Simulation summary

| compound | case | functional | remark | E_a (forward) [eV] |
|---|---|---|---|---|
| an As dangling bond (backed by two Ga and one As) near the interface of Al2O3 on As-terminated GaAs(001) | 1.6 Å into the GaAs from interface 2, the lower As-terminated (001) face of GaAs against Al2O3, total charge 0, reaction: As-H + H′2 → As-H′ + HH′ | r2SCAN+rVV10 | one path at one site in one model; an end point may not be fully relaxed; the climb out of an intermediate well exceeds this barrier; more than one step, with one saddle converged; not checked against measurements | 0.67 |
| SiO2/Si0.5Ge0.5(001) strained to Si | Si dangling bond (backed by two Si and one Ge, a model of the Pb1 centre) near the interface, 1.0 Å into the Si0.5Ge0.5 from interface 1, total charge 0, reaction: Si• + NH3 → Si-NH2 + H | HISS | one path at one site in one model; the bonds that change differ from those named; the released atom ends up bonded, not free; not checked against measurements | 1.87 |
| a regular Ge-Ge bond near the interface of GeO2 on Ge(001) (model 2) | 0.0 Å into the Ge from interface 1, total charge 0, reaction: Ge-Ge + HF → Ge-F + H-Ge | RPBE | one path at one site in one model; may include a change elsewhere in the stack; not checked against measurements | 1.76 |